First-principles data

We ran r²SCAN on the Au<sub>3</sub>Al–a-ZrO<sub>2</sub> interface (remark: a learned potential made the glass) and found that its separated-electrode WF is 4.51 eV and its unrelaxed interfacial separation energy per unit area is 1.59 J/m^2.

When the PtY–a-HfSiO<sub>4</sub> interface is calculated with r²SCAN (remark: a learned potential made the glass), the separated-electrode WF is 2.91 eV and the unrelaxed interfacial separation energy per unit area is 1.82 J/m^2.

We ran r²SCAN on the HfPt–a-HfO<sub>2</sub> interface (remark: a learned potential made the glass) and found that its separated-electrode WF is 3.68 eV and its unrelaxed interfacial separation energy per unit area is 3.35 J/m^2.

We ran r²SCAN on the Sc<sub>3</sub>Ir–a-Al<sub>2</sub>O<sub>3</sub> interface (remark: a learned potential made the glass) and found that its separated-electrode WF is 3.01 eV and its unrelaxed interfacial separation energy per unit area is 3.42 J/m^2.

When AlMg on amorphous ZrO2 is calculated with r²SCAN (remark: a learned potential made the glass), the separated-electrode WF is 3.71 eV and the unrelaxed interfacial separation energy per unit area is 2.05 J/m^2.

When the MnRu–a-ZrO<sub>2</sub> interface is calculated with r²SCAN (remark: a learned potential made the glass), the separated-electrode WF is 4.40 eV and the unrelaxed interfacial separation energy per unit area is 2.28 J/m^2.

When Sc3Ir on amorphous HfO2 is calculated with r²SCAN (remark: a learned potential made the glass), the separated-electrode WF is 3.10 eV and the unrelaxed interfacial separation energy per unit area is 3.72 J/m^2.

We ran r²SCAN on Au3Ta on amorphous Al2O3 (remark: a learned potential made the glass) and found that its separated-electrode WF is 4.68 eV and its unrelaxed interfacial separation energy per unit area is 0.788 J/m^2.

When the CaHf–a-ZrO<sub>2</sub> interface is calculated with r²SCAN (remark: a learned potential made the glass), the separated-electrode WF is 2.97 eV and the unrelaxed interfacial separation energy per unit area is 3.39 J/m^2.

We ran r²SCAN on the MgSc–a-HfSiO<sub>4</sub> interface (remark: a learned potential made the glass) and found that its separated-electrode WF is 3.20 eV and its unrelaxed interfacial separation energy per unit area is 1.81 J/m^2.

We ran r²SCAN on the Ti–a-ZrO<sub>2</sub> interface (remark: a learned potential made the glass) and found that its separated-electrode WF is 3.74 eV and its unrelaxed interfacial separation energy per unit area is 4.97 J/m^2.

When the Sb<sub>3</sub>Hf–a-ZrO<sub>2</sub> interface is calculated with r²SCAN (remark: a learned potential made the glass), the separated-electrode WF is 4.05 eV and the unrelaxed interfacial separation energy per unit area is 1.36 J/m^2.

We ran r²SCAN on the Ir<sub>3</sub>W–a-ZrO<sub>2</sub> interface (remark: a learned potential made the glass) and found that its separated-electrode WF is 4.88 eV and its unrelaxed interfacial separation energy per unit area is 2.24 J/m^2.

When the Au<sub>3</sub>Ti–a-HfO<sub>2</sub> interface is calculated with r²SCAN (remark: a learned potential made the glass), the separated-electrode WF is 4.07 eV and the unrelaxed interfacial separation energy per unit area is 2.26 J/m^2.

We ran r²SCAN on the LaRe–a-HfO<sub>2</sub> interface (remark: a learned potential made the glass) and found that its separated-electrode WF is 2.61 eV and its unrelaxed interfacial separation energy per unit area is 2.88 J/m^2.

We ran r²SCAN on the CoPt–a-ZrO<sub>2</sub> interface (remark: a learned potential made the glass) and found that its separated-electrode WF is 4.82 eV and its unrelaxed interfacial separation energy per unit area is 1.58 J/m^2.

We ran r²SCAN on the Ba<sub>3</sub>Pt–a-ZrO<sub>2</sub> interface (remark: a learned potential made the glass) and found that its separated-electrode WF is 2.34 eV.

We ran r²SCAN on the AlSr–a-HfO<sub>2</sub> interface (remark: a learned potential made the glass) and found that its separated-electrode WF is 2.59 eV and its unrelaxed interfacial separation energy per unit area is 2.07 J/m^2.

We ran r²SCAN on the Tl–a-Al<sub>2</sub>O<sub>3</sub> interface (remark: a learned potential made the glass) and found that its separated-electrode WF is 3.44 eV and its unrelaxed interfacial separation energy per unit area is 0.296 J/m^2.

We ran r²SCAN on Au3Hf on amorphous ZrO2 (remark: a learned potential made the glass) and found that its separated-electrode WF is 4.07 eV and its unrelaxed interfacial separation energy per unit area is 2.20 J/m^2.

We ran r²SCAN on the MoTa–a-HfO<sub>2</sub> interface (remark: a learned potential made the glass) and found that its separated-electrode WF is 4.04 eV and its unrelaxed interfacial separation energy per unit area is 2.98 J/m^2.

When the BaPt–a-HfSiO<sub>4</sub> interface is calculated with r²SCAN (remark: a learned potential made the glass), the separated-electrode WF is 2.25 eV and the unrelaxed interfacial separation energy per unit area is 1.75 J/m^2.

We ran r²SCAN on the Mg<sub>3</sub>Au–a-ZrO<sub>2</sub> interface (remark: a learned potential made the glass) and found that its separated-electrode WF is 3.56 eV.

We ran r²SCAN on the IrSr–a-HfO<sub>2</sub> interface (remark: a learned potential made the glass) and found that its separated-electrode WF is 2.58 eV and its unrelaxed interfacial separation energy per unit area is 2.56 J/m^2.